LiCu2P2 in I4/mmm; DFT (PBEsol); elastic constant C33: 221.8 GPa; elastic constant C44: 42.79 GPa; Poisson's ratio (Hill average): 0.327; longitudinal speed of sound in a polycrystal: 5.781 km/s; transverse speed of sound in a polycrystal: 2.933 km/s; elastic Debye temperature: 406.8 K
hR24-WB$_3$ in R$\bar{3}$m, rhombohedral; DFT (r2SCAN); elastic constant C33: 477.5 GPa; elastic constant C44: 276.5 GPa; Poisson's ratio (Hill average): 0.172; longitudinal speed of sound in a polycrystal: 8.055 km/s; transverse speed of sound in a polycrystal: 5.069 km/s; elastic Debye temperature: 794.0 K
Sn3Ge3Si2 in P3m1; DFT-LDA; elastic constant C33: 144.6 GPa; elastic constant C44: 35.25 GPa; Poisson's ratio (Hill average): 0.233; Vickers hardness (empirical estimate): 6.259 GPa; longitudinal speed of sound in a polycrystal: 4.788 km/s; transverse speed of sound in a polycrystal: 2.824 km/s
epsilon-Fe2N-type V$_2$C; SOGGA11; elastic constant C33: 402.0 GPa; elastic constant C44: 118.0 GPa; Poisson's ratio (Hill average): 0.272; longitudinal speed of sound in a polycrystal: 8.276 km/s; transverse speed of sound in a polycrystal: 4.635 km/s; elastic Debye temperature: 682.5 K [measured: VC0.5 (alloy, orthorhombic, Pbcn): Debye temperature = 490 K (calorimetric)]
SrCuIn$_2$Ge in I4mm, tetragonal; hybrid DFT (HSE06); elastic constant C33: 112.3 GPa; elastic constant C44: 37.07 GPa; Poisson's ratio (Hill average): 0.239; longitudinal speed of sound in a polycrystal: 3.946 km/s; transverse speed of sound in a polycrystal: 2.312 km/s; elastic Debye temperature: 267.4 K
W$_2$Ir$_3$Zn in P4/mmm, tetragonal; DFT (PBEsol); elastic constant C33: 411.6 GPa; elastic constant C44: 186.3 GPa; Drude plasma energy (mean over directions): 6.470 eV; Drude plasma energy (in the basal plane): 6.952 eV; Drude plasma energy (along c): 5.377 eV; resistivity times mean free path, ρλ (mean over directions): 8.741 10⁻¹⁶ Ω m²
Mg$_3$Y$_3$CuSi$_2$ in P$\bar{6}$2m, hexagonal; DFT (PBEsol); elastic constant C33: 113.7 GPa; elastic constant C44: 76.05 GPa; Poisson's ratio (Hill average): 0.210; longitudinal speed of sound in a polycrystal: 5.966 km/s; transverse speed of sound in a polycrystal: 3.614 km/s; elastic Debye temperature: 433.5 K
Sr$_3$Ga$_3$Ge$_2$SbO$_{14}$ in P321, trigonal; DFT (PBEsol); elastic constant C33: 196.9 GPa; elastic constant C44: 47.09 GPa; Poisson's ratio (Hill average): 0.318; longitudinal speed of sound in a polycrystal: 5.545 km/s; transverse speed of sound in a polycrystal: 2.864 km/s; elastic Debye temperature: 401.1 K
B$_4$PBiSb$_2$ in R3m, rhombohedral; DFT (PBEsol); elastic constant C33: 261.4 GPa; elastic constant C44: 77.00 GPa; Poisson's ratio (Hill average): 0.190; longitudinal speed of sound in a polycrystal: 5.816 km/s; transverse speed of sound in a polycrystal: 3.596 km/s; elastic Debye temperature: 461.1 K
MgCd$_4$S$_3$Te$_2$ in I$\bar{4}$m2, tetragonal; DFT (PBEsol); elastic constant C33: 59.30 GPa; elastic constant C44: 19.01 GPa; Poisson's ratio (Hill average): 0.368; longitudinal speed of sound in a polycrystal: 3.787 km/s; transverse speed of sound in a polycrystal: 1.731 km/s; elastic Debye temperature: 191.3 K
Sc$_2$AlN$_3$ in P$\bar{3}$m1, trigonal; rev-vdW-DF2; elastic constant C33: 476.0 GPa; elastic constant C44: 141.4 GPa; Poisson's ratio (Hill average): 0.214; longitudinal speed of sound in a polycrystal: 9.930 km/s; transverse speed of sound in a polycrystal: 5.991 km/s; elastic Debye temperature: 903.9 K
LaSc$_4$ in I4/mmm, tetragonal; DFT (PBEsol); elastic constant C33: 56.91 GPa; elastic constant C44: 31.96 GPa; highest zone-centre vibration of the computed cell: 204.5 cm⁻¹; Poisson's ratio (Hill average): 0.309; longitudinal speed of sound in a polycrystal: 4.288 km/s; transverse speed of sound in a polycrystal: 2.255 km/s